First-principles data

Q: What does DD-r2SCANH give for Ga4AlP4As (space group Imm2) (+1.6% biaxial strain in the (010) plane, other dimensions held)?
A: The calculated band gap is 2.20 eV.

Task: estimate the PET-OMat-S (machine-learned potential) result for CSi3 (space group P-6m2).
Answer: lowest optical phonon at the zone centre (negative if imaginary) 64.06 cm⁻¹

Q: What does HSE give for La3GaIn2 (space group P4/mmm, #123)?
A: The density of states within about 0.4 eV of the Fermi level is 0.432 states/eV per atom and the highest zone-centre vibration of the computed cell is 160.4 cm⁻¹.

Task: estimate the PBEsol+DMFT result for MgMo2O4 (space group Fd-3m, #227) (at a pressure of 6 GPa).
Answer: calculated band gap 0.00 eV

Task: estimate the GGA-PBEsol result for LiCd2InTe2Se2 (space group Fmm2, #42).
Answer: hole mass (harmonic mean over directions) 0.258 m_e, shear modulus (Hill average) 13.27 GPa, Young's modulus (Hill average) 35.44 GPa, highest zone-centre vibration of the computed cell 324.4 cm⁻¹, energy of mixing from LiCd2InTe4 and LiCd2InSe4 in the I-42m structure 9.951 meV/atom and Poisson's ratio (Hill average) 0.335

Task: estimate the GGA-PBEsol result for Ba2TiPdO6 (space group Fm-3m, #225) (remark: without LO-TO splitting).
Answer: highest zone-center phonon frequency 721 cm⁻¹

Task: estimate the DFT-LDA result for AgAuS2 (space group C2/m) (+1% uniaxial strain along [100]).
Answer: lowest optical phonon at the zone centre (negative if imaginary) 57.79 cm⁻¹

Q: What does MACE-MPA-0 (machine-learned potential) give for WSiO4 (space group I41md) (on the lattice of RuWO4) (remark: without LO-TO splitting)?
A: The highest zone-center phonon frequency is 672 cm⁻¹.